Formula	Symmetry	Case	Functional	Formation energy [eV]
CdSe (cadmium selenide)	R3m, rhombohedral	neutral interstitial lithium, 24-site supercell, μ_Se at the Se-rich limit	MACE-MPA-0+D3(BJ) (machine-learned potential)	-0.54